Simulation summary

Crystal  System  Method  Remark  Principal ²⁹Si hyperfine value (smallest in size) [MHz]  Principal ²⁹Si hyperfine value (middle in size) [MHz]  Principal ²⁹Si hyperfine value (largest in size) [MHz]
Si-I  N substitutional neighboring a Sn substitutional (NSi–SnSi), charge 0, spin 1/2, about C3v symmetry, nucleus: Si with 4 Si at 2.35 to 2.36 Å, 6.0 Å from the atom with the most spin, mean of 3 alike  hybrid DFT (HSE06)  the isotropic part lacks core polarization  -17.6  -18.2  -22.6